Computed values

formula	space group	observed	functional	B0 [GPa]
Y2Ir3In intermetallic	R-3m	-	r²SCAN	166
NbMnAs	Pnma	-	r²SCAN	156
Co3Ge2PZr3	P-62m	-	r²SCAN	157
Mo2O3 (molybdenum(III) oxide)	P21/m	-	r²SCAN	196
thallium iron iodide Tl3FeI5	Ibam	-	r2SCAN+U+rVV10	19
Ti8Co2CuC8	P4/nmm	-	r²SCAN	240
Hf2Ir6B	Fm-3m	-	r²SCAN	300
Co2IrAl4	P4/mmm	-	r²SCAN	157
SrMn2As2	Pnma	-	r²SCAN	55
monoclinic wolframite-type copper tungstate	P2/c	CuWO4 (P-1): bulk modulus 139 GPa	r2SCAN+U	151
Be2SiO4 (beryllium silicate)	Pc	Be2SiO4 (phenakite, R-3): bulk modulus 208.6 GPa (298 K)	r²SCAN	144
technetium zinc silicide Tc2ZnSi3	C2/c	-	r²SCAN	217
iron tungsten oxide Fe2W2O9	C2/c	-	r2SCAN+U	76
iron iridium boride Fe2Ir3B	P63/mmc	-	r²SCAN	267
Ti2Mn3Al intermetallic	C2/m	-	r²SCAN	71
BaFe2TeO6	Cmc21	-	r²SCAN	99